Simulation summary

When Ca substituting for Mg in MgRhPdZn [F-43m] (1 in 8) is calculated with DFT (PBEsol), the density of states N(E) averaged over approximately E<sub>F</sub> ± 0.4 eV is 0.314 states/eV per atom.

When a neutral germanium self-interstitial in ordered Sn<sub>0.5</sub>Ge<sub>1.5</sub>C [#156] (24-atom host supercell) is calculated with r2SCAN+D3(BJ), the density of states N(E) averaged over approximately E<sub>F</sub> ± 0.4 eV is 0.136 states/eV per atom.

When an yttrium-on-calcium substitution (next to 10 Ag and 8 Zn) in Ca<sub>2</sub>Ag<sub>5</sub>Zn<sub>5</sub> [#47] (1 in every 4 substituted) is calculated with r2SCAN meta-GGA, the density of states N(E) averaged over approximately E<sub>F</sub> ± 0.4 eV is 0.432 states/eV per atom.

We ran DFT (PBEsol) on In substituting for Zn in UNi4Zn [F-43m] (1 in 4) and found that its density of states N(E) averaged over approximately E<sub>F</sub> ± 0.4 eV is 1.508 states/eV per atom.

We ran optB88-vdW on Zr substituting for Hf (9-fold site) in Hf2MoPtSi2 [Pmn21] (1 in 8) and found that its density of states N(E) averaged over approximately E<sub>F</sub> ± 0.4 eV is 0.554 states/eV per atom.

When La6CO5 [C2/m] is calculated with TM, the density of states N(E) averaged over approximately E<sub>F</sub> ± 0.4 eV is 0.368 states/eV per atom.

We ran WC on Nb<sub>18</sub>SeS<sub>17</sub> [#160] and found that its density of states N(E) averaged over approximately E<sub>F</sub> ± 0.4 eV is 0.614 states/eV per atom.

When a rhenium-on-indium substitution in NaCl-type InSe (1 in every 16 substituted) is calculated with r2SCAN meta-GGA, the density of states N(E) averaged over approximately E<sub>F</sub> ± 0.4 eV is 0.370 states/eV per atom.

We ran r2SCAN+rVV10 on MgTi<sub>2</sub>Sn [#123] and found that its density of states N(E) averaged over approximately E<sub>F</sub> ± 0.4 eV is 0.914 states/eV per atom.

When HfZrAg [#107] is calculated with HSE06 hybrid DFT, the density of states N(E) averaged over approximately E<sub>F</sub> ± 0.4 eV is 0.373 states/eV per atom.

When a selenium-on-phosphorus substitution in MgNiP [#194] (1 in every 8 substituted) is calculated with HSE06 hybrid DFT, the density of states N(E) averaged over approximately E<sub>F</sub> ± 0.4 eV is 0.360 states/eV per atom.

We ran r2SCAN meta-GGA on neutral antisite phosphorus on the rhodium sublattice (4-fold site) in LaRh<sub>2</sub>P<sub>2</sub> [#139] (30-atom host supercell) and found that its density of states N(E) averaged over approximately E<sub>F</sub> ± 0.4 eV is 0.367 states/eV per atom.

We ran r2SCAN meta-GGA on a tantalum-on-vanadium substitution (9-fold site) in V<sub>3</sub>Al [#123] (16.7% Ta substitution) and found that its density of states N(E) averaged over approximately E<sub>F</sub> ± 0.4 eV is 0.770 states/eV per atom.

When Mn<sub>3</sub>Al<sub>2</sub>B<sub>2</sub> [#65] is calculated with DFT (PBEsol), the density of states N(E) averaged over approximately E<sub>F</sub> ± 0.4 eV is 0.659 states/eV per atom, the spin polarization ratio near the Fermi energy is -28.51 % and the largest atomic spin magnetic moment is 1.658 Bohr magnetons.

When a neutral missing magnesium atom in Mg<sub>2</sub>Rh [#139] (27-atom host supercell) is calculated with r2SCAN meta-GGA, the density of states N(E) averaged over approximately E<sub>F</sub> ± 0.4 eV is 0.358 states/eV per atom.

When Fe2P-type Pd<sub>2</sub>Ge is calculated with r2SCAN+rVV10, the density of states N(E) averaged over approximately E<sub>F</sub> ± 0.4 eV is 0.242 states/eV per atom.